Simulation summary

MS2 run on Mo2S3Se, sheet, -1.2% biaxial strain in its plane (remark: doubtful) finished: ionization energy = 6.12 eV
PBE run on MoTe₂, freestanding sheet finished: ionization energy = 4.89 eV
LDA run on CdI₂, freestanding sheet, biaxial in-plane strain ε = +2% finished: ionization energy = 6.51 eV
PBE run on WSe₂, freestanding sheet, at the lattice parameters of WS₂ finished: ionization energy = 4.89 eV
HSE06@PBE run on GaIn₃Se₃S, freestanding sheet, biaxial in-plane strain ε = -1.2% (remark: doubtful) finished: ionization energy = 6.42 eV
PBEsol run on SiP, freestanding sheet finished: ionization energy = 5.78 eV
PBE run on BiSb3Se3Te3, sheet (remark: doubtful) finished: ionization energy = 4.92 eV
PBEsol run on InGaSSe, sheet (remark: doubtful) finished: ionization energy = 6.40 eV
LDA run on GeI₂, freestanding sheet finished: ionization energy = 6.01 eV
HSE06@PBE run on HfSSe, freestanding sheet, biaxial in-plane strain ε = -1% finished: ionization energy = 6.21 eV
LAK run on GeSSe, freestanding sheet, biaxial in-plane strain ε = -1.5% (remark: doubtful) finished: ionization energy = 6.34 eV
LDA+SOC run on MoWS₄, freestanding sheet, biaxial in-plane strain ε = +1.5% finished: ionization energy = 6.00 eV
WC run on WSSe, freestanding sheet, biaxial in-plane strain ε = -1.2% (remark: doubtful) finished: ionization energy = 5.78 eV
PBE run on Ga6Te3Se2S, sheet, +6% uniaxial strain along a shortest lattice vector (remark: doubtful) finished: ionization energy = 5.60 eV
PBEsol run on As₂S₃, freestanding sheet, uniaxial ΔL/L0 = -2% along the in-plane direction orthogonal to a shortest lattice vector finished: ionization energy = 5.72 eV
PBE+D3(BJ) run on InBi₂Sb₃Te₉, freestanding sheet (remark: doubtful) finished: ionization energy = 5.00 eV
HSE06@PBE run on GaS, sheet finished: ionization energy = 6.84 eV
HSE03 run on ZrSnSSe3, sheet, +3.6% uniaxial strain along a shortest lattice vector, other dimensions held finished: ionization energy = 6.46 eV
RPBE run on Ge₂TeSe, freestanding sheet, +2% uniaxial strain along the shortest lattice vector (remark: doubtful) finished: ionization energy = 4.38 eV
PBE run on SnCd₂Br₆, freestanding sheet, at the lattice parameters of Mg₂SnBr₆ finished: ionization energy = 6.31 eV
r2SCAN run on BiSbSe₃, freestanding sheet (remark: doubtful) finished: ionization energy = 5.93 eV
HSE06@PBE run on Re2MoS5Se, sheet (remark: doubtful) finished: ionization energy = 5.08 eV
PBEsol run on Bi₂Sb₂SeTe₅, freestanding sheet, +1.5% uniaxial strain along the shortest lattice vector finished: ionization energy = 5.21 eV
HSEsol run on BAs, freestanding sheet finished: ionization energy = 5.27 eV
PBE run on SnTiS₄, freestanding sheet, biaxial in-plane strain ε = +1% finished: ionization energy = 6.50 eV
HSE06 run on PtSnS₄, freestanding sheet, +3% uniaxial strain along the shortest lattice vector finished: ionization energy = 6.93 eV
HSE06 run on InSb₃Te₆, freestanding sheet (remark: doubtful) finished: ionization energy = 5.41 eV
r2SCAN run on W₃S₄Se₂, freestanding sheet, biaxial in-plane strain ε = -1.2% (remark: doubtful) finished: ionization energy = 5.40 eV
r2SCAN+rVV10 run on ZnTe, freestanding sheet finished: ionization energy = 5.32 eV
HSE06@PBE run on Bi5SbTe9, sheet finished: ionization energy = 5.60 eV
HSE06@PBE run on In4Te2SeS, sheet (remark: doubtful) finished: ionization energy = 5.68 eV
r2SCAN+rVV10 run on TiBr2, sheet finished: ionization energy = 4.62 eV